{"compound": "S1 Se3 Sn1 Tl4", "space_group": "Cc", "method": "HSE06", "computed min. direct gap [eV]": 1.92}
{"compound": "Br5 C1 K2 O1 Os1", "space_group": "Pnma", "method": "a test of r2SCAN+rVV10's magnetic order (no splitting calculated)", "average altermagnetic splitting ⟨ΔE⟩ from HSE06 [eV]": 0.000}
{"compound": "Br3 Hf2 I1", "space_group": "Cm", "method": "HSE06", "computed min. direct gap [eV]": 1.21}
{"compound": "K1 Na1 S1", "space_group": "P-43m", "method": "HSE06", "computed min. direct gap [eV]": 3.48}